- HBr on unpassivated, bare Ru(101̄0), adsorbed without dissociation, 1.09/nm²: r2SCAN+rVV10 (remark: at best metastable, as a reacted form is lower in r2SCAN+rVV10) shortest Br_ads–Ru_surf bond distance 2.68 Å, largest Br-H bond length change upon adsorption 0.034 Å